Calculated properties

gaseous [Sr(OH)2]2
functional: PBE0-D3(BJ)
shortest Sr-O bond in the coordination sphere of the central atom: 2.176 angstrom
max. Sr-O bond length (central atom to ligand): 2.512 angstrom
intrinsic atomic orbital (IAO) charge of the central Sr atom: 1.86 e
Q_Bader of the central Sr: 1.66 e
M–M distance, where M is the central atom: 3.208 angstrom

STO [Pm-3m, no. 221], cubic perovskite structure, in tension along [111], other stresses relaxed
functional: r2SCAN
remark: in r2SCAN the structure is unstable, or nearly so, even before it's strained; run without spin, though a magnetic state lies lower at the highest stress
minimum Sr–O distance at maximum stress among atoms that are neighbors in the unstrained crystal: 2.62 angstrom
maximum Sr–O bond length at peak stress (bonds as defined in the unstrained crystal): 3.60 angstrom
minimum Ti–O distance at maximum stress among atoms that are neighbors in the unstrained crystal: 2.23 angstrom
maximum Ti–O bond length at peak stress (bonds as defined in the unstrained crystal): 2.23 angstrom